Q: What does r2SCAN give for As$_2$TeSe$_2$ (space group R3m, #160)?
A: The refractive indices for light polarised (across c) is 6.183 and the refractive indices for light polarised (along c) is 4.232.